Simulation summary

(111) surface of silicon with one H atop every top-layer Si atom, etch step (*Si)SiH3 + H2O(g) → *SiH + SiH3(OH)(g) (H2O breaking the last Si-Si back bond), 1.15 nm² cell; ωB97M-V//r2SCAN+rVV10 (remark: r2SCAN+rVV10 missed its lab check on barriers); activation barrier (from the adsorbed state): 1.51 eV; transition-state energy (relative to the separated reactants): 1.38 eV; reverse barrier (from the adsorbed products): 2.12 eV; overall barrier (largest rise from any state to a later one, desorption included): 1.51 eV
OH-covered a-SiO₂ with 4.1 OH nm⁻², reaction O-H* + O-GaEt2* → (O)2GaEt* + C2H6 (later ligand exchange; following O-H* + GaEt3 → O-GaEt2* + C2H6; the grafted Ga is bonded to one O and one OH of the surface), 1.45 nm² cell; r2SCAN+rVV10 (remark: this method missed its lab check on barriers; one patch of a glass that a learned potential made); activation barrier: 1.03 eV; reverse barrier (from the adsorbed products): 1.61 eV
β-Si₃N₄(0001) with a mixed termination of 6.0 OH nm⁻² and 6.0 NH nm⁻², etch step (*N)2(*NH)Si(OH) + H2O(g) → (*N)2Si(OH)2···*NH2 (H2O adding across the Si-N back bond (to *NH), with a neighbouring group of the surface as the proton's relay), 1.50 nm² cell; rev-vdW-DF2//r2SCAN+rVV10 (remark: r2SCAN+rVV10 missed its lab check on barriers; the surface is metastable, as it has a lower form); activation barrier (from the adsorbed state): 1.71 eV; transition-state energy (relative to the separated reactants): 1.13 eV; reverse barrier: 0.22 eV
hydroxylated bixbyite In₂O₃(111) surface with a bridging OH density of 3.4 nm⁻², reaction O-H* + GaEt3 → O-GaEt2* + C2H6 (first ligand exchange), 1.78 nm² cell; RPBE//r2SCAN+rVV10 (remark: r2SCAN+rVV10 missed its lab check on barriers); activation barrier (from the adsorbed state): 0.67 eV; transition-state energy (relative to the separated reactants): 0.84 eV; reverse barrier (from the adsorbed products): 1.73 eV; overall barrier (largest rise from any state to a later one, desorption included): 0.84 eV
otherwise H-covered GaN(0001), with one Al atom in the nearest like top site that isn't bonded to the site, reaction CH3* + H* → CH4(g) (recombinative desorption) at two neighbouring top atoms (Ga-CH3 and Ga-H), H on three top atoms in four, 1.05 nm² cell; rev-vdW-DF2//r2SCAN+rVV10 (remark: r2SCAN+rVV10 missed its lab check on barriers); activation barrier: 2.31 eV; reverse barrier (from the adsorbed products): 0.59 eV
H-terminated Si₀.₅Ge₀.₅(100)-(2×1) with one H per dimer atom, etch step (*Ge)(*GeH)(*Si)SiH + HCl(g) → (*GeH)(*Si)SiHCl + *GeH (HCl breaking the Si-Ge back bond), at the Si that starts bonded to H at 1.49, Si at 2.36, Ge at 2.40 and Ge at 2.45 Å, whose 2.40 Å bond breaks, 1.22 nm² cell; HSE06-D3(BJ)//r2SCAN+rVV10 (remark: r2SCAN+rVV10 missed its lab check on barriers; a lower path may exist; one random arrangement of the alloy); activation barrier (from the adsorbed state): 1.46 eV; transition-state energy (relative to the separated reactants): 1.21 eV; reverse barrier: 1.27 eV; overall barrier (largest rise from any state to a later one): 1.46 eV
pristine Co(0001) surface, reaction H2 → H* + H* (dissociative adsorption), 0.84 nm² cell; r2SCAN+rVV10 (remark: this method missed its lab check on barriers); activation barrier (from the adsorbed state): 0.06 eV; transition-state energy (relative to the separated reactants): -0.27 eV; reverse barrier: 1.01 eV
InF₃(011̄2) facet, ligand transfer F* + Hacac → acac* + HF, which hands acac to a top In atom (originally bonded to 6 F), 1.17 nm² cell; RPBE//r2SCAN+rVV10 (remark: r2SCAN+rVV10 missed its lab check on barriers; the barrier may be largely the molecule's release from another site); activation barrier (from the adsorbed state): 0.40 eV; transition-state energy (relative to the separated reactants): 0.75 eV; reverse barrier (from the adsorbed products): 0.25 eV